First-principles data

Task: estimate the HSE06-D3(BJ) on r2SCAN+rVV10 geometries result for an antiparallel bilayer of GaSe-type AlSe on GaSe in AbbA AccA stacking (stacking written from the bottom layer up, anion sites capitalized, lattice mismatch fully accommodated by strain) (remark: not checked against measurements; sensitive to the layer spacing, which this method didn't relax).
Answer: energy difference from the AbbA BaaB stacking 95.43 meV per unit cell

Task: estimate the HSE06-D3(BJ)//r2SCAN+rVV10 result for the etch step (*Si)SiBr3 + HF(g) → *SiH + SiBr3F(g) (HF breaking the last Si-Si back bond) on Si(111) with a monolayer of H (one on each outermost Si atom) (computational cell spanning 1.15 nm² in the surface plane) (remark: not checked against measurements).
Answer: pre-reaction adsorption energy (negative = favorable) -0.19 eV and reaction energy from separated reactants to separated products -0.44 eV

Q: What does B3LYP-D4/C-PCM give for the first transition state in the aqueous cleavage of the Si-H bond of Si(SiH3)2(OH)-H (a cluster model of silicon) by HF with H3O⁺ (3 further explicit waters, etchant at 1 mol/L, its parts already together, associative path; at this point: Si-F forms and 2 H transfers)?
A: The internuclear distance of the scissile Si–H bond to the leaving group is 1.475 angstrom, the imaginary frequency (absolute value) is 166 1/cm, the r(Si–F, forming) is 2.328 angstrom and the bond angle between the attacking and departing groups is 78 degrees.

Q: What does PBEsol on r2SCAN+rVV10 geometries give for a shorted capacitor of tetragonal (P4mm) KNbO3 (001) between Ru-ended RuAl(001) electrodes (16 cation planes thick, ending in NbO2 below and KO above, CsCl-type RuAl strained to fit the film, abrupt single-domain model) (remark: not checked against measurements; the electrode is strained by up to 5.8%)?
A: The net energy change on reversing the polarization from down to up is 0.09 J/m^2.

Task: estimate the r2SCAN+rVV10 result for the band of the Al-O stretch of OH bonded to Al (one mode per cell) at the reacting site before the step O-H* + SiMe3(NMe2) → O-SiMe3* + HNMe2 on hydroxylated α-Al2O3(1-102) (4.1 terminal OH/nm², 4.1 bridging OH/nm²) (cell covering 1.2 square nanometres).
Answer: mean bond length ⟨r⟩ of the stretching bonds 1.789 angstrom and Cartesian IFC between the bonded atoms in the bond direction 13.5 eV/Å²

Task: estimate the DFT (PBEsol) result for the band of the rock of CH3 bonded to N (mixed with the rock of CH3 bonded to C; the lower in wavenumber of 2 such; 4 modes per cell) at the reacting site after the step N-H* + Hf(NEtMe)4 → N-Hf(NEtMe)3* + HNEtMe on (10-10) surface of AlN with one NH2 group bonded to each outermost aluminum and one hydrogen atom to each outermost nitrogen (cell covering 0.9 square nanometres) (remark: the product may have lower forms).
Answer: harmonic band position averaged over modes with intensities as weights 1075 1/cm

Task: estimate the r2SCAN+rVV10 result for the band of the antisymmetric Ga-N stretch of N bonded to three Ga and Hf (mixed with the skeletal bend at Ga bonded to four N; the 3rd highest in wavenumber of 3 such; 3 modes per cell) at the reacting site after the step Hf(NMe2)4 → Hf(NMe2)3* + NMe2* on bare (10-10) surface of GaN (cell covering 1.0 square nanometres) (remark: the product may have lower forms).
Answer: mean bond length ⟨r⟩ of the stretching bonds 2.036 angstrom, Cartesian IFC between the bonded atoms in the bond direction 3.6 eV/Å² and portion of the band attributable to the stated motion 26 %

Task: estimate the r2SCAN+rVV10//rev-vdW-DF2 result for the elementary step CH3CH2CH* → CH3CH2C* + H* at the Si/Ti-terminated (0001) surface of Ti5Si3 (remark: not checked against measurements; run without spin, with rev-vdW-DF2's change with spin added; the program warned about an electronic state).
Answer: reaction energy at infinite separation of the adsorbed species -1.18 eV

Task: estimate the r2SCAN meta-GGA result for an extra W atom in amorphous Ta3N5 (charge +6, mean over cells) (remark: not checked against measurements; a learned potential made the glass; a saddle is unconfirmed; a lower path may be missing; the glass settles at the lowest site, which raises the barrier).
Answer: Em for migration 10 Å away from the lowest-energy site 8.31 eV

Task: estimate the ωB97M-V//ωB97X-D3(BJ) result for the gas-phase dissociative ionization e⁻ + YH(tBu)2 → Y(tBu)2 + H⁺ + 2 e⁻ (remark: not checked against measurements).
Answer: thermochemical threshold at 0 K 16.63 eV

Q: What does ωB97X-D3(BJ) give for gaseous W(CO)4(NMe3)⁺ (doublet, rearranged, cation of: tetracarbonyl(trimethylamine)tungsten)?
A: The vibrational zero-point energy is 4.269 eV.

Task: estimate the r2SCAN meta-GGA result for C_i in Ta4N5 (I4/m, no. 87) (carbon in its most stable position, adjacent to 1 N, with off-site displacement of host N).
Answer: QTAIM atomic charge q(C) -0.88 e and V_Bader(C) 9.7 Å³

Task: estimate the DD-r2SCAN result for Cu_Cd in cadmium telluride (lowest-energy configuration for each charge state) (remark: not checked against measurements).
Answer: minimum principal component of the elastic dipole tensor for q = 0 (positive = expansive) -7.4 eV, P2 (q = 0), elastic dipole tensor eigenvalue with P1 ≤ P2 ≤ P3 (positive for expansion) -4.8 eV and largest eigenvalue of the defect force-dipole tensor at charge 0 (positive when the defect expands the lattice) -4.8 eV

Task: estimate the rev-vdW-DF2//r2SCAN+rVV10 result for the ligand transfer F* + Ga(NMe2)3 → NMe2* + GaF(NMe2)2, which hands NMe2 to a top Zn atom (originally bonded to 4 F and 1 O) on fluorinated hexagonal wurtzite (P6_3mc) ZnO(10-10) with 11.9 F/nm² (simulation cell with a 1.34 nm² cross-section parallel to the surface) (remark: r2SCAN+rVV10 missed its lab check on barriers; a higher saddle may lie on the way; its electronic state is in doubt; the path was followed in a higher electronic state; the surface is metastable, as it has a lower form).
Answer: E(TS) − E(adsorbed state) 1.56 eV, ETS relative to the separated reactants -0.40 eV and backward barrier from the adsorbed product state 0.87 eV

Task: estimate the r2SCAN meta-GGA result for a Ga atom (bonded to 4 O; 2.93 Å from the defect) at an O vacancy (charge +2; the missing O was bonded to 2 Ga and 1 Zn; nearest metals Zn at 2.2 Å, Ga at 2.4 Å, Ga at 2.9 Å, Zn at 3.3 Å and Ga at 3.3 Å) in amorphous ternary oxide containing gallium and zinc in a mole ratio of 5 to 1 (remark: such values missed their lab check; a learned potential made the glass; includes a lasting rearrangement of the glass).
Answer: ⁷¹Ga NMR quadrupolar coupling parameter C_Q 25.9 MHz and η (EFG) 0.51

Task: estimate the optB88-vdW//rev-vdW-DF2 result for AlClI* → AlI* + Cl* on Al/Cu-terminated η2-CuAl(001) (axes b < c < a) (remark: the same calculation in rev-vdW-DF2 missed its lab check).
Answer: activation energy from the adsorbed reactant 0.36 eV

Q: What does ωB97M-V/C-PCM//B3LYP-D4 give for the wet-etch step in which aqueous OH⁻ breaks the Ge-Si bond of the SiGe cluster model GeH2F-SiH3 (explicit solvation by 3 further H2O, 1 mol dm⁻³ etchant, by an associative mechanism) (remark: this method missed its lab check; no saddle was found, so a constrained structure stands in for it; in ωB97M-V/SMD it lies below a neighboring minimum, so is no barrier from that side)?
A: The Gibbs free energy change at 25 °C from the separated reactants to transition state 1 (Ge-O bond-forming step) is 30.6 kJ mol⁻¹.

Task: estimate the DFT (PBEsol) result for a CuInP2S6-type monolayer of CuSbP2Se6 (in a form with no polar shift, on the polar form's lattice) (remark: not checked against measurements).
Answer: ΔE relative to the polar state 41.01 meV per 10-atom cell

Q: What does PBEsol on rescaled r2SCAN geometries give for a freestanding (110) thin film (t = 0.87 nm) of Al3Ru2 (I4/mmm, no. 139) (number of atomic layers N = 4) (remark: not checked against measurements)?
A: The energy ΔE above the bulk crystalline phase (T = 0 K) is 0.439 eV/atom and the excess energy per unit nominal surface area at 0 K is 2.27 J/m^2.

Q: What does PBEsol on r2SCAN geometries give for one impact of a neutral 50 eV Ar atom on β-phase Si3N4(0001) bearing NH2 and NH at 6.0 and 6.0 per nm², after addition of HCl at 5.3 per nm² (impinging along the normal, aimed 0.1 Å from the highest Si, with the line 1.22 Å from an H atom 4.1 Å over the top and 0.33 Å from an H atom 3.1 Å over the top, surface at 0 K) (remark: not checked against measurements; a longer run might end differently; one trajectory, not a mean)?
A: The net energy change after the Ar impact: relaxed slab with the Ar plus whatever left it at rest, minus pristine slab plus free Ar is 1.09 eV.

Task: estimate the rev-vdW-DF2 result for the band of the C-H stretch of CH bonded to two C and two Mo (4 modes per cell) at the reacting site before the step C5H5* + H* → CpH (earlier: CpH dissociates at a bond to H) on Mo(110) (clean) (cell covering 1.1 square nanometres) (remark: such values missed their lab check in r2SCAN+rVV10).
Answer: harmonic band position averaged over modes with intensities as weights 3042 1/cm

Q: What does HISS give for O_i in rutile tin dioxide (P42/mnm, no. 136) (total spin moment of 1 μB in the +1 charge state and 0 μB in the 0 charge state)?
A: The generalised configuration coordinate offset ΔQ between the +1 and 0 charge states is 4.21 amu^½ Å and the maximum displacement of any atom between the q = +1 and q = 0 geometries is 0.29 angstrom.

Q: What does HSE06 on r2SCAN geometries give for a Ga atom (bonded to 4 O and 1 H; to 4 O without the defect; 1.78 Å from the defect) at interstitial H (charge -1; as H on metal; nearest metals Ga at 1.6 Å, Ga at 1.8 Å, Ga at 2.9 Å, Ga at 3.1 Å and In at 3.2 Å) in amorphous In-Ga oxide (In:Ga = 1:2) (remark: such values missed their lab check; a learned potential made the glass; usually not the lowest form at this charge; includes a lasting rearrangement of the glass; the sign means little, as η is near 1)?
A: The ⁷¹Ga NMR quadrupolar coupling parameter C_Q is 9.8 MHz.

Task: estimate the ωB97M-V with measured sublimation enthalpies result for the reaction Ni(iPr-dad)2(g) → Ni(s) + 2 CH3CHCH2(g) + 2 CH3CN(g) + 2 C2H4(g) + 2 HCN(g) + 2 H2(g) (iPr-dad: 1,4-diisopropyl-1,4-diazabutadiene) (remark: this method missed its lab check).
Answer: reaction enthalpy ΔH at T = 298 K 5.72 eV

Task: estimate the harmonic transition-state theory on rev-vdW-DF2 result for the loss of one H atom from adsorbed CHC to the Ru(10-15) surface, leaving C2* and H*, at an oxygen precoverage of 8.9 atoms per nm² (1.35 nm² of surface per periodic cell) (remark: this method missed its lab check on clean surfaces' barriers; the layer rearranges into a higher form than its reference, and a lower one may exist; the search may have missed a lower arrangement of the layer).
Answer: log10 k_fwd (s⁻¹) at 200 °C 4.9, log10 k_fwd (s⁻¹) at 300 °C 6.4, log10 k_fwd (s⁻¹) at 400 °C 7.4 and log₁₀(k_−1/s⁻¹), reverse step, per site with θ = 1 for each reacting adsorbate, T = 300 °C 11.7

Q: What does r2SCAN meta-GGA give for a Zn atom (bonded to 4 O at 1.95 to 2.07 Å) (the higher in coupling of 2 such) in amorphous ternary oxide containing indium and zinc in a mole ratio of 1 to 2 (undefected host, quenched structure no. 6) (remark: such values missed their lab check; a learned potential made the glass)?
A: The ⁶⁷Zn NMR quadrupolar coupling parameter C_Q is 15.7 MHz and the η (EFG) is 0.23.

Task: estimate the DFT-LDA result for Ga2S2Se quintuple layer of α-In2Se3 type (S-Ga-Se-Ga-S from the top) (in a form with sixfold metals and the middle anion off-centre, on the polar form's lattice) (remark: not checked against measurements; the gap closes away from the polar form, so it's sensitive to the k-mesh).
Answer: total energy referenced to the polar state 57.14 meV per 5-atom cell

Q: What does HSE06 on r2SCAN+rVV10 geometries give for Ce-alloyed SrZrO3 perovskite with 1 Ce on the Zr sublattice per 8 formula units (sp. gr. P-1, zero applied stress) (remark: not checked against measurements)?
A: The calculated band gap is 4.6 eV.

Q: What does HSE06 on r2SCAN geometries give for a Zn atom (bonded to 4 O; 3.79 Å from the defect) at an O vacancy holding two H (charge +2; as one H on metal and a hydroxyl; the missing O was bonded to 1 In, 1 Ga and 2 Zn; nearest metals Ga at 1.9 Å, Zn at 2.0 Å, In at 2.6 Å, Ga at 3.3 Å and Zn at 3.5 Å) in amorphous oxide with a metal composition of In:Ga:Zn = 1:1:4 (remark: such values missed their lab check; a learned potential made the glass; the structure isn't a minimum in HSE06)?
A: The ⁶⁷Zn NMR quadrupolar coupling parameter C_Q is 15.3 MHz.

Task: estimate the HSE06-D3(BJ)//r2SCAN+rVV10 result for the reaction PH2C(CH3)3(g) → PHC(CH3)3* + H* (dissociative adsorption; PHC(CH3)3 goes to the Al atom and H to the As atom) at two bonded surface atoms (bare Al and bare As) on clean AlAs(110) (1.36 nm² cell) (remark: not checked against measurements).
Answer: adsorption energy prior to reaction (negative values indicate binding) -1.60 eV and product energy relative to the isolated reactants -0.73 eV

Task: estimate the LC-ωPBE-D3(BJ)/SMD//B3LYP-D4 result for the aqueous oxidation of the Si-Si bond of SiF-Si at a corner of a ten-atom cage cut from silicon and capped with H, as on a (111) face (a cluster model of silicon) by H2O2 with F⁻ (3 extra explicit H2O, preassociated etchant at 1 mol/L, multistep oxidation) (remark: this method missed its lab check).
Answer: G_rel of the reactant complex (RC) at 25 °C, with the infinitely separated reactants set to zero 27.1 kJ mol⁻¹, free energy of activation from the separated reactants to the first transition state at 25 °C (Si–O bond formation with 2 hydrogen transfers) 75.4 kJ mol⁻¹, ΔG(separated reactants → intermediate adduct) at 25 °C 47.1 kJ mol⁻¹, second transition-state free energy at 25 °C for silicon–oxygen bond formation with hydrogen transfer and cleavage of the Si–Si and O–O bonds, referenced to infinitely separated reactants 90.5 kJ mol⁻¹ and product-complex free energy at 25 °C, referenced to the free reactants -470.1 kJ mol⁻¹

Q: What does LC-ωPBE-D3(BJ)/SMD//B3LYP-D4 give for HF attack on a WO2(OH)-OWO2OH cluster representing WO3 with W–O bond rupture in aqueous medium (explicit solvation +1 H₂O, etchant 1 mol·L⁻¹, initial binding of the incoming group at the metal) (remark: this method missed its lab check; the vibrations don't confirm a saddle; includes the metal's uptake of water; the metal may hold too few waters; forms with a further bridge, which can be much lower, were left out)?
A: The relative free energy of TS2 at 25 °C (W-O cleavage, separated reactants taken as zero) is 15.6 kJ mol⁻¹.